amorphous form of InGaZnO4, O atom (bonded to 3 In; 3.75 Å from the defect) at an O vacancy holding one H (charge +1; as H on metal; the missing O was bonded to 1 In, 2 Ga and 1 Zn; nearest metals Zn at 2.0 Å, Ga at 2.2 Å, In at 2.3 Å, Zn at 3.3 Å and Ga at 3.4 Å) | HSE06 on r2SCAN geometries (remark: such values missed their lab check; a learned potential made the glass; includes a lasting rearrangement of the glass) | ¹⁷O quadrupole coupling constant (C_Q) 5.16 MHz